crystal, space group, theory, effective mass of electrons [m₀]
ordered In0.5Ga0.5AsO4, P-1, r2SCAN, 0.25